Simulation summary

crystal  system  theory  remark  Hf 4f7/2 XPS binding energy referred to the vacuum level of the surface before adsorption and calibrated to a single measured peak [eV]
aminated monoclinic HfO2(001), with 3.8 bridging NH2 and 3.8 bridging OH per nm²  surface Hf atom (bonded to 6 O, and to O of the adsorbate; 1.6 Å below the adsorbate-free surface's top heavy atom) beside reacted acetic acid (split into C2H3O2 (on Hf) and H (on N)), coverage 0.95 per nm²  r²SCAN ΔSCF on r²SCAN+rVV10 geometries  its lab check passed, but had no case like this; the surface is metastable, as it has a lower form; its calibration, in a metal, may not carry over; other products may be lower; less sure for a transition metal in a compound  20.95